Simulation summary

[PBE0] Ba₂₃Sr₆ZnO₃₀ (P1): ρ_calc = 5.79 g cm⁻³